First-principles data

Within r²SCAN, ZnSc$_3$InGa$_4$TiO$_{15}$(10-3) (#4) (remark: with the H2O split) is found to have an adsorption energy of H2O of -1.97 eV. Within r²SCAN, palmierite-type strontium orthovanadate(01-15) is found to have an adsorption energy of H2O of -1.01 eV. ScGaO$_3$(100) (#12) was studied in r²SCAN, where its adsorption energy of H2O equals -0.71 eV.